Computed values

AlGeP in P3m1, no. 156, (112̄0) slab, outermost layer AlGeP, subsurface AlGeP, from the bulk band edges
functional: hybrid DFT (HSE06)
E_vac − E_VBM: 5.14 eV

β-Si₃N₄, antisite Si on the N sublattice complexed with substitutional O on the N site (SiN–ON)
functional: hybrid DFT (HSE06)
remark: some electrons of O_N–Si_N(-4) may be the host's own; O_N–Si_N(-4) may not be converged
trap level E_t − E_v (2-/4-): 5.31 eV
trap depth E_c − E_t (2-/4-): 0.47 eV

bixbyite La₂O₃, (110) slab, outermost layer La₄O₆, subsurface LaO₂, from the bulk band edges
functional: DFT (r2SCAN)
electron affinity: 0.51 eV
measured: La2O3 (P-3m1): electron affinity = 1.9 eV

Ba₃ZnPtO₆ in R3̄c, no. 167, self-trapped hole
functional: DFT (r2SCAN)
energy gain of the trapped state over the delocalized state: 0.35 eV
trap level above the valence band edge: 0.95 eV
strain energy of the distorted lattice: 0.60 eV

cation-ordered rock salt Li₃NbO₄, substitutional F on the O site (FO), site 24g at 0.12 0.12 0.64
functional: hybrid DFT (HSE06)
ZPL for capture of a valence-band hole (initial charge state 0): 4.42 eV
reorganisation energy λ for hole capture by a centre of charge 0: 1.23 eV
average phonon energy ⟨ħω⟩ for hole trapping at a defect of charge 0: 78 meV
S (Huang–Rhys, lower bound) for h⁺ capture at q = 0: 15.7
classical barrier ΔE_b for non-radiative hole capture in the 0 charge state: 2.06 eV
peak photon energy emitted if hole capture by the 0 charge state is radiative: 3.19 eV

rhombohedral perovskite LaGaO₃, substitutional Ni on the Ga site (NiGa)
functional: r2SCAN with HSE06 band edges
remark: further charges may be stable
unpaired-electron count n_unp at a net charge of +3: 0.00
unpaired-electron count n_unp at a net charge of +1: 0.00
unpaired-electron count n_unp at a net charge of 0: 1
unpaired-electron count n_unp at a net charge of -1: 2
unpaired-electron count n_unp at a net charge of -3: 0.00

FeCoB in Fmmm, no. 69, (010) slab, outermost layer 2 Co, subsurface Fe
functional: DFT (r2SCAN)
electron work function: 4.91 eV

double perovskite Sr₂MgWO₆ in I4/m, no. 87, substitutional N on the O site (NO), site 4e at 0 0 0.26
functional: r2SCAN with HSE06 band edges
remark: further charges may be stable
unpaired-electron count n_unp at a net charge of +3: 0.00
unpaired-electron count n_unp at a net charge of +2: 1
unpaired-electron count n_unp at a net charge of 0: 1
unpaired-electron count n_unp at a net charge of -1: 0.00

Cu₂GaAlTe₄ in I4̄2m, no. 121, (101) slab, outermost layer a half-occupied layer of Ga, subsurface Te
functional: r2SCAN+rVV10
change in distance of the outermost Ga atoms from the slab midplane on relaxation: -0.87 Å

ordered Cd₀.₅Zn₀.₅Se in I4̄2d, no. 122, Se interstitial (Seᵢ), in the growth that favours it most
functional: r2SCAN+rVV10 with HSE06 band edges
defect formation energy at the valence band maximum (q = +2): 1.34 eV
defect formation energy at the valence band maximum (q = +1): 1.49 eV
defect formation energy at the valence band maximum (q = 0): 1.86 eV

alpha-PbO2-type SnO2 in Pbcn, interstitial Sn, in the growth that favours it most
functional: r2SCAN with HSE06 band edges
remark: further charges may be stable
defect formation energy at the valence band maximum (q = +4): -6.72 eV

GdₓSc₁₋ₓAlO₃ (x = 0.25) in Pnma, no. 62, random alloy
functional: DFT (r2SCAN)
formation energy: -3.55 eV atom⁻¹

Mo₃CoB₃ in Cmcm, no. 63, (100) slab, outermost layer Mo₃CoB₃, subsurface Mo₃CoB₃
functional: DFT (r2SCAN)
mean of the two principal surface stresses (tension positive): 2.9 N/m

Ruddlesden–Popper Ba₃Sn₂O₇, antisite Ba on the Sn sublattice (BaSn)
functional: r2SCAN with HSE06 band edges
remark: further charges may be stable
ZPL of the conduction-band-to-defect transition (initial charge state -1): 1.61 eV
lattice relaxation energy for electron capture by the -1 charge state: 0.69 eV
average phonon energy for electron capture in charge state -1: 46 meV
lower bound on the Huang–Rhys factor S for electron capture in charge state -1: 15.0
classical barrier for nonradiative electron capture in the -1 charge state: 0.31 eV
luminescence peak if a centre of charge -1 captures an electron radiatively: 0.92 eV

Ag₃BiO₄ in P4̄3n, no. 218
functional: DFT (r2SCAN)
calculated band gap: 0.00 eV

MgSeO3·2H2O in P21/c, (001) surface, ending in O over OH
functional: DFT (r2SCAN)
surface energy σ: 0.32 J/m^2